DFT results

HSE06 hybrid DFT run on ScMoN3 [Ama2] (remark: without LO-TO splitting) finished: highest zone-center phonon frequency = 959 cm⁻¹
rVV10 run on TiTe2 [R-3m] (remark: without LO-TO splitting) finished: highest zone-center phonon frequency = 246 cm⁻¹
PET-OMat-S (machine-learned potential) run on TaV2SiC4 [P3m1], at 4.5 GPa (remark: without LO-TO splitting) finished: highest zone-center phonon frequency = 712 cm⁻¹
SevenNet-0+D3(BJ) (machine-learned potential) run on TiAs2O6F2 [P-3m1] (remark: without LO-TO splitting) finished: highest zone-center phonon frequency = 973 cm⁻¹
DFT (PBEsol) run on MgRuGa [Pmmm] (remark: without LO-TO splitting) finished: highest zone-center phonon frequency = 319 cm⁻¹
PET-MAD-S 1.6 (machine-learned potential) run on ordered TiTa0.5Nb0.5C2 [P4mm] (remark: without LO-TO splitting) finished: highest zone-center phonon frequency = 632 cm⁻¹
PET-OMat-S (machine-learned potential) run on Sc2Ni2Sn [Immm] (remark: without LO-TO splitting) finished: highest zone-center phonon frequency = 258 cm⁻¹
DFT (PBEsol) run on ordered GeS0.5Se0.25Te0.25 [Cm], P = 1 GPa (remark: without LO-TO splitting) finished: highest zone-center phonon frequency = 258 cm⁻¹